Computed values

## surface reaction Sc(N(CH3)2)(ads) → Sc(ads) + N(CH3)2(ads) on Al3Sc(111), Al/Sc-terminated
rev-vdW-DF2 results
Sc-N bond length in the transition state (breaking bond): 4.18 Å
imaginary frequency of the transition state (magnitude, rigid slab): 51 cm⁻¹
net Bader charge of the adsorbate at the transition state: 0.23 e
ZPVE correction to the forward barrier height: 0.00 eV